Formula & Case & Theory & Remark & a_iso(⁷³Ge) [MHz] & ⁷³Ge axial hyperfine parameter b (defined by A∥ = a + 2b) [MHz] \\
\hline
zinc-blende Si0.5Ge0.5 & palladium replacing silicon (Pd(Si)), an ordered alloy, charge +1, spin 1/2, about C3v symmetry, nucleus: Ge with 3 Si at 2.39 to 2.42 Å and 1 Pd at 2.45 Å, 4.06 Å from the atom with the most spin, mean of 3 alike & DD-PBE0 on HSE06 geometries & sensitive to the k-mesh; rough, as it's sensitive to the k-mesh; the isotropic part lacks core polarization & -4.30 & -1.60 \\